First-principles data

formula  space group  system  functional  remark  result
amorphous In-Ga-Zn oxide (In:Ga:Zn = 2:1:3)  -  Zn atom (neighbours O at 1.93, 1.99, 2.14 and 2.36 Å; H at 1.77 Å; nearest metal Zn at 2.88 Å; 1.77 Å from the defect) at an O vacancy holding one H (charge +1; as H on metal; the missing O was bonded to 2 In and 1 Zn; nearest metals Zn at 1.8 Å, In at 2.0 Å, In at 2.3 Å, In at 3.3 Å and Zn at 3.5 Å)  r²SCAN  such values missed their lab check; a learned potential made the glass  electric quadrupole interaction constant C_Q(⁶⁷Zn) -19.4 MHz; EFG asymmetry parameter η 0.59
gaseous VCl3(NHMe)⁺  -  cation of: trichloro(methylamido)vanadium  ωB97M-V//ωB97X-D3(BJ)  the ion is at best metastable  lowest-energy spin multiplicity 1
gas-phase reaction CF2CO → CF2 + CO  -  -  RPBE//PBE0-D3(BJ)  not checked against measurements  reaction enthalpy ΔrH at T = 298 K 31.3 kJ mol⁻¹
polar orthorhombic (Pca21) ZrO2 with Al on 6.25% of the cation sites and compensating vacancies on 1.56% of the O sites  -  clamped to the polar phase's (001) plane at +3% biaxial strain, in its own lowest orientation, one quasi-random Zr30Al2O63 cell  r²SCAN+rVV10  not checked against measurements  calculated band-gap energy (counting any defect levels) 4.0 eV
In-Ga-O in the amorphous phase (In:Ga at. ratio 1:5)  -  Ga atom (neighbours O at 1.83, 1.84 and 1.89 Å; nearest metal Ga at 2.82 Å; 3.1 Å from the defect) with the most spin in its sphere at an O vacancy holding one H (charge 0; as H on metal; the missing O was bonded to 3 Ga; nearest metals Ga at 1.8 Å, Ga at 2.0 Å, Ga at 2.7 Å, Ga at 3.1 Å and Ga at 3.4 Å)  r²SCAN  a learned potential made the glass; this form is never the stable one in HSE06  s-orbital spin population in the atom's PAW sphere 0.141 electrons; p-projected spin density integrated over the atomic PAW sphere 0.113 electrons; atomic d spin population ρd within the PAW radius 0.006 electrons
gaseous Si(O)H2  -  name: dihydridooxosilicon  r²SCAN-D4//ωB97X-D3(BJ)  not checked against measurements  electron affinity (vertical) 0.54 eV; electron affinity E(optimized neutral) − E(optimized anion) 0.98 eV; VDE (anion) 1.69 eV
the reaction MoBr* + H* → Mo* + HBr* on Mo(110)  -  -  harmonic transition-state theory on r²SCAN+rVV10//rev-vdW-DF2  the same calculation in rev-vdW-DF2 missed its lab check on barriers; only an estimate, as no saddle converged  log10 of the forward rate coefficient in s⁻¹ per surface site at 200 °C, for unit coverages of the reactants -12.4; log10 of the forward rate coefficient in s⁻¹ per surface site at 300 °C, for unit coverages of the reactants -7.7; log10 of the forward rate coefficient in s⁻¹ per surface site at 400 °C, for unit coverages of the reactants -4.5
gas-phase dissociative ionization e⁻ + n-C3F7OCF=CF2 → CF3CF2CFOCFCF2 + F⁺ + 2 e⁻  -  parent molecule: perfluoro(propyl vinyl ether)  B2GP-PLYP-D3(BJ)//ωB97X-D3(BJ)  this method's mean absolute error is over its lab check's limit  Eth (thermochemical, 0 K) 22.41 eV
the reaction COOH* → CO* + OH* on Ni-terminated δ-Ni2Si(100) (axes b < a < c)  -  -  r²SCAN+rVV10//rev-vdW-DF2  not checked against measurements  ΔrE for separately adsorbed species -1.07 eV
gas-phase dissociation AsH2(OtBu) → AsH(OtBu) + H  -  -  PBE0-D3(BJ)//ωB97X-D3(BJ)  not checked against measurements  BDE at 0 K 2.79 eV
gas-phase ion-pair formation e⁻ + Zr(NH2)(NMe2) → Zr(NH2)⁺ + NMe2⁻ + e⁻  -  -  B2GP-PLYP-D3(BJ)//ωB97X-D3(BJ)  not checked against measurements; a ground state's spin is unsure  Eth (thermochemical, 0 K) 9.41 eV
the product complex of the gas-phase reaction RuCp2 + Si(OH)(NH2)3 → Ru(OSi(NH2)3)Cp + CpH  -  singlet; second reactant: a molecular model of a silanol on nitride; surface modeled: silicon nitride  r²SCAN-D4//ωB97X-D3(BJ)  not checked against measurements  H − H(separated reactants) at 298 K 103.3 kJ mol⁻¹
neutral Cr atom interacting with a neutral Ru atom in vacuum  -  for the lowest-energy unrestricted determinant found  scalar-relativistic r²SCAN  -  expectation value of S² at a separation of 2 Å 3.78
surface-hydroxylated (0001) α-Al2O3 (areal density of bridging OH = 15.3 nm⁻²)  -  surface Al atom (bonded to 5 O, and to S of the adsorbate; 0.8 Å below the adsorbate-free surface's top heavy atom) beside the adsorbed product of the step OH* + EtSH → SEt* + H2O, θ = 0.73 nm⁻²  PBEsol ΔSCF on r²SCAN+rVV10 geometries  its lab check passed, but had no case like this; its calibration, in a metal, may not carry over; the product may have lower forms  binding energy Eb of the aluminum 2p3/2 level with respect to the vacuum level of the surface without adsorbates (calibrated to one measured line) 77.48 eV
gas-phase dissociative electron attachment e⁻ + 1,4-C6H4(NH2)2 → C6H6N (SMILES Nc1cc[c]cc1) + NH2⁻  -  parent molecule: 1,4-diaminobenzene  B2GP-PLYP-D3(BJ)//ωB97X-D3(BJ)  not checked against measurements  Eth (thermochemical, 0 K) 3.75 eV
monoclinic ZrO2  -  rhodium on the zirconium site (RhZr), net magnetization 3 μB (q = +2), 2 μB (q = +1)  HISS  the same atoms are lower as another defect; the host also self-traps holes; such values missed their lab check  vertical hole photoionization energy of the defect in charge state +2 2.05 eV
dissociative attachment (e + N(OH) → OH⁻ + N, gas phase)  -  -  B2GP-PLYP-D3(BJ)//ωB97X-D3(BJ)  not checked against measurements  Eth (thermochemical, 0 K) 1.24 eV
splitting of CH2NH* into CH2* + NH* on the mixed nitrogen/titanium-terminated TiN(100) surface  -  -  optB88-vdW//rev-vdW-DF2  not checked against measurements  ΔrE for separately adsorbed species 1.11 eV
atomic H on the ferromagnetic Co(0001) surface  -  H at its most stable site, 2.1 atoms/nm²  rev-vdW-DF2  -  Δr_max (host atoms) 0.02 angstrom; strain energy in the host matrix 0.01 eV
W replacing Si at the (114)[1-10] STGB in C11b WSi2  -  areal concentration: one antisite defect in every 0.82 nm²  r²SCAN  not checked against measurements; the fracture surfaces are metastable  ΔW_sep per antisite atom (Rice-Wang, negative for embrittlement), antisite atom at its as-cleaved position 0.87 eV; change in the work of separation per area (antisite atom left where the cleavage finds it) 0.17 J/m²; free-surface segregation energy from a substitutional site in bulk WSi2 (negative if bound) (antisite atom left where the cleavage finds it) -2.37 eV
InGaZnO4  #10  hydrogen-lithium pair (H(i)–Li(Zn)), cation-ordered cell, minimum-energy defect configuration for every charge state  DD-r²SCAN  not checked against measurements  relaxation volume ΔV_rel of the 0 charge state -0.2 Å3; rate of change of formation energy with (001) in-plane biaxial tensile strain at charge 0 27 meV/%; strain derivative of the defect formation energy under uniaxial tension along [100], charge state 0 2 meV/%
splitting of Al(CH3)Br* into AlBr* + CH3* on the mixed aluminum/scandium-terminated Al3Sc(111) surface  -  -  r²SCAN+rVV10//rev-vdW-DF2  the same calculation in rev-vdW-DF2 missed its lab check  energy barrier for the surface reaction from the adsorbed initial state 1.16 eV
TaSi2  #181  (11-21) facet, outer planes as cut: Si/TaSi/Si/TaSi at depths of 0.0/0.1/1.5/1.6 Å  r²SCAN+rVV10//rev-vdW-DF2  not checked against measurements  surface energy γ 2.9 J m⁻²
clean (0001) facet of Ru  -  reaction Ru(EtCp)2 → C14H17Ru* + H* (by C-H scission; Ru(EtCp)2 = bis(ethylcyclopentadienyl)ruthenium) at a full inhibitor layer of (dimethylamino)trimethylsilane (bound by SiMe3(NMe2) → SiC5H14N* + ½ H2; 1.9 per nm²), lateral cell area: 1.57 nm²  r²SCAN+rVV10  the inhibitors move aside, over an unknown barrier  Bader partial charge on the reacting Ru atom in the transition-state structure 0.11 e; Bader partial charge on the reacting C atom in the transition-state structure -0.24 e; Bader partial charge on the reacting H atom in the transition-state structure -0.02 e
clean Cu(111) single-crystal surface  -  ordered monolayer of the thiol C11H22S (R-SH → RS* + ½ H2, R = undec-10-enyl), 3.64 molecules per square nanometre, with 1 in the computational cell  BEEF-vdW on rev-vdW-DF2 geometries  this kind of calculation missed its lab check; without the metal adatoms that real thiolates bind; such changes were mostly too negative  ΔWF upon coating -0.64 eV
bimolecular gas-phase abstraction step H + SiH(CH3)3 → SiH(CH2)(CH3)2 + H2  -  -  ωB97M-V//ωB97X-D3(BJ)  this method missed its lab check on activation energies  enthalpy barrier at 298 K with respect to the free reactants on the doublet potential energy surface 36.8 kJ mol⁻¹
TiSi2  #70  substrate-free layer, 0.87 nm thick, parallel to the (111) plane, a < b < c, 14 atomic layers thick, both surfaces Si-terminated, cut 0.28 Å above the next Si plane  RPBE on rescaled r²SCAN geometries  this method missed its lab check on elements' work functions; partly reconstructed from the ideal cut  work function 4.87 eV
amorphous HfO2 with 6.7 OH/nm²  -  band of the torsion of OH bonded to Hf (mixed with the bend of OH bonded to two Hf; the higher in wavenumber of 2 such; one mode per cell), lateral cell size 1.2 nm²  r²SCAN+rVV10  not checked against measurements; one small patch, and a learned potential made the glass  IR band intensity per simulation cell (electric field along the surface normal) 56 km/mol
the gas-phase abstraction MoCl5 + H → MoCl4 + HCl  -  -  r²SCAN-D4//ωB97X-D3(BJ)  the same calculation in ωB97M-V missed its lab check on transition metals' reaction enthalpies  enthalpy change of the reaction at 298 K -224.1 kJ mol⁻¹
a shorted capacitor of tetragonal (P4mm) PbZr0.5Ti0.5O3 (001) between Al(001) electrodes  -  17 cation planes thick, ending in (Zr,Ti)O2, ordered alloy, fcc Al strained to fit the film, abrupt single-domain model  LDA on r²SCAN+rVV10 geometries  the same calculation in HSE06 missed its lab check; carriers spilled into the film in r2SCAN+rVV10, so barriers and fields reflect a pinned band edge, not the interface  electron barrier Φe at the interface with negative bound polarization charge -0.21 eV; electron injection barrier at the electrode to which the polarization points 0.41 eV; p-type Schottky barrier with polarisation pointing away from the interface 2.54 eV; hole SBH at the interface on the head side of the polarization vector 1.92 eV
gaseous MoOBr2  -  name: dibromooxomolybdenum  ωB97M-V//ωB97X-D3(BJ)  -  lowest-energy spin multiplicity 3
gas-phase reaction Mg(OtBu)2 + NH3 → Mg(NH2)(OtBu) + tBuOH  -  -  PBE0-D3(BJ)  not checked against measurements; the saddle lies below the separated products; the reactants first form a complex; the barrier from the reactants' complex may be much higher  one-step enthalpic barrier at 298 K, measured from the isolated reactants -47.5 kJ mol⁻¹; Eyring activation entropy of one step at 298 K and 1 bar, with separated reactants as reference -149 J/(mol K)